At the r2SCAN on HSE06 geometries level, the Ti-Y pair (Ti_Hf–Y_Zr) in ordered Hf0.5Zr0.5O2 (space group Pc) (polar orthorhombic phase, Hf and Zr in alternate (001) planes, charge 0, spin 1/2, about C1 symmetry, nucleus: Ti with 7 O at 1.93 to 2.29 Å, part of the defect, 2.03 Å from the atom with the most spin) (remark: transition-metal guests' couplings missed their lab check; a lower, rearranged state exists; the orbital term is left out, and may be large; in a test radical the isotropic part was over 25% off the all-electron value) shows an A_dip(⁴⁷Ti) (A∥ = A_iso + 2A_dip) of -0.23 MHz.

According to HSE06, Mo on the Ti site (Mo_Ti) in rutile TiO2 (space group P42/mnm) (charge -1, spin 3/2, about D2h symmetry, nucleus: Ti with 6 O at 1.92 to 2.00 Å, 3.56 Å from the atom with the most spin, mean of 4 alike) (remark: hardly checked against measurements for such a metal; the orbital term is left out, and may be large) has an A_dip(⁴⁷Ti) (A∥ = A_iso + 2A_dip) of -0.25 MHz.